Computed values

reaction SiH3N(CH3)2* → N(CH3)2* + SiH3* on Co/Si-terminated CoSi(100) precovered with 3.4 CO per nm², cell cross-section 1.17 nm^2; harmonic transition-state theory on rev-vdW-DF2 (remark: this method missed its lab check on clean surfaces' barriers; only an estimate, as no saddle converged; may be too fast, as any rise to the separated fragments isn't counted); log10 of the reaction probability per collision from the gas (300 °C, if the layer doesn't block it) 0.0
thermal atomic layer deposition of nickel on Ni(111) from Ni(dmap)2 and H2O2, dosed in that order, doses: 10 Pa for 2 s then 100 Pa for 10 s, with 5 s purges, dmap: 1-dimethylamino-2-propoxide; a mean-field microkinetic model on rev-vdW-DF2 (worse than guessing on published processes) (remark: this model missed its lab check; may miss an oxide, with no Hubbard U; the model has no sink for the precursor's carbon, so any that stays limits growth; no sign that the precursor is stable; rests on which adsorbates are assumed to crowd each other; the precursor may go on decomposing, so the real window may end far lower; the film may be impure); highest temperature of the ALD window (scanned from 50 to 400 °C) 250 °C
α-cristobalite SiO2(101) with 4.9 single silanols per nm², band of the symmetric Ru-C stretch of CH bonded to two C and Ru (one mode per cell) at the reacting site before the step O-Ru(C5H5)* + HCOOH → O-Ru(O2CH)* + CpH (earlier: RuCp2 binds at O-H and loses Cp as CpH), 1.6 nm² cell; rev-vdW-DF2; mean length of the stretching bonds 2.126 Å
Ni substituted for one Ta atom 0.6 Å beneath the N-terminated (10-11) surface of ε-TaN; BEEF-vdW on rescaled rev-vdW-DF2 geometries (remark: the same calculation in rev-vdW-DF2 missed its lab check on pure metals); substitution energy (Ni taken from ferromagnetic solid Ni, Ta returned to solid Ta) 1.05 eV; segregation energy (from the like site 3.7 Å deep, negative if this site is favored) -2.88 eV
3C-silicon carbide (F-43m, cubic), Si(i) center, 3C polytype, charge +3, spin 1/2, about C3v symmetry, nucleus: C with 4 Si at 1.87 to 1.89 Å, 5.65 Å from the atom with the most spin, mean of 4 alike; HSE06 hybrid DFT (remark: the cell is far too small for this state); isotropic ¹³C hyperfine coupling a 17.6 MHz; axial ¹³C hyperfine coupling b (A∥ = a + 2b) 0.02 MHz; net spin on the atom (in its Voronoi cell) 0.003 electrons; net s spin on the atom (in its PAW sphere) 0.002 electrons
clean (100) surface of TiN, reaction InMe2* → InMe* + Me* (further dissociation; following InMe3 → InMe2* + Me*; the grafted In is bonded to one N of the surface), periodic surface cell, 1.16 nm²; r2SCAN+rVV10 (remark: its electronic state is in doubt; the reference surface relaxed to a lower form); In-C distance at the transition state (a bond that the reaction breaks) 2.90 Å; lower bound on the transition state's imaginary frequency 24 cm-1
diamond (carbon), Hg(C) center, charge +1, spin 3/2, about Td symmetry, nucleus: C with 4 C at 1.49 to 1.56 Å, 1.49 Å from the atom with the most spin, mean of 12 alike; DD-PBE0 on HSE06 geometries; isotropic ¹³C hyperfine coupling a -4.79 MHz; axial ¹³C hyperfine coupling b (A∥ = a + 2b) 0.74 MHz; net spin on the atom (in its Voronoi cell) 0.012 electrons
chlorine-on-oxygen substitutional defect in amorphous indium-gallium-zinc oxide (In:Ga:Zn molar ratio of 1:3:2), on the oxygen site formerly bound to gallium at 1.85 Å, indium at 2.06 and 2.12 Å and zinc at 2.47 Å; HSE06 (relaxed in HSE06) (remark: a learned potential made the glass; not checked against measurements; one site in one model); Fermi level, counted upwards from the conduction band minimum, at which the ion takes two electrons and parts into a neutral O vacancy and a distant ion (charge +1) -0.36 eV
scission by HF(aq) with HCl(aq) of the Si–N bond in the Si(NH2)F2-N(SiH3)2 cluster model of SiN_x, 1 M pre-complexed etchant, +3 explicit H2O, associative route; LC-ωPBE-D3(BJ)/SMD//B3LYP-D4 (remark: this method missed its lab check; in ωB97M-V/SMD it lies below a neighboring minimum, so is no barrier from that side); Gibbs energy of the first transition state relative to the separated reactants (Si-F forms and H transfer, 25 °C) 18.1 kJ/mol; Gibbs energy of the third transition state relative to the separated reactants (H transfer, 25 °C) -42.0 kJ/mol
Si (Fd-3m), Hf on Si's site at the 90° Shockley partial, Burgers vector 1/6⟨112⟩, line along ⟨110⟩, glide plane (111), core structure: glide set, with the single-period reconstruction, one defect per 15.4 Å of line; HSE06 on r2SCAN geometries (remark: the same calculation in r2SCAN missed its lab check); binding energy to the dislocation (positive if they attract, Fermi level 0.1 eV above the valence band) 1.79 eV; binding energy to the dislocation (positive if they attract, Fermi level 0.98 eV above the valence band) 2.15 eV
single layer of WSe2, one impact of a neutral 25 eV Kr atom, 0° incidence (along the surface normal), flight line 0.51 Å from Se at the top and 1.48 Å from W 1.7 Å beneath the top, slab temperature 0 K, depth = distance below the highest host atom, negative if above; r2SCAN molecular dynamics (remark: one trajectory, not a mean); kinetic energy of the projectile (at 73.6 fs) 1.19 eV; kinetic energy of the projectile (at 107 fs) 2.05 eV; kinetic energy of the projectile (at 135.2 fs) 2.60 eV; kinetic energy of the projectile (at 161.4 fs) 2.73 eV; kinetic energy of the projectile (at 187.3 fs) 2.74 eV
AlN (aluminum nitride), Pt(Al) center, charge -2, spin 1/2, about C1 symmetry, nucleus: Al with 4 N at 1.80 to 1.91 Å, 3.0 Å from the atom with the most spin; r2SCAN on HSE06 geometries (remark: the isotropic part lacks core polarization); isotropic ²⁷Al hyperfine coupling a 19.7 MHz; axial ²⁷Al hyperfine coupling b (A∥ = a + 2b) 1.71 MHz